First-principles data

We ran RPBE//r²SCAN+rVV10 on the etch step (*NH)Si(CH3)3 + H2O(g) → *NH2 + Si(CH3)3(OH)(g) (H2O breaking the last Si-N back bond) on α-cristobalite SiO2(101) surface with 4.9 single silanols/nm² (1.63 nm² cell) (remark: not checked against measurements; a better way to the gas may need less) and found that its desorption energy of the gas-phase product is -0.04 eV.